SrAlF6 (Fm-3m); hybrid DFT (HSE06) (remark: without LO-TO splitting); highest phonon wavenumber at q = 0 (without LO–TO splitting): 580 cm⁻¹
HfScB4 (P6/mmm, No. 191); PET-OMAD-S (machine-learned potential) (remark: without LO-TO splitting); highest phonon wavenumber at q = 0 (without LO–TO splitting): 784 cm⁻¹
PtS (P42/mmc, No. 131), ε_biax = -2.4% in the (110) plane; hybrid DFT (HSE06) (remark: without LO-TO splitting); highest phonon wavenumber at q = 0 (without LO–TO splitting): 500 cm⁻¹
Rb2CsNbSe4 (I-42m, No. 121); SG4 (remark: without LO-TO splitting); highest phonon wavenumber at q = 0 (without LO–TO splitting): 315 cm⁻¹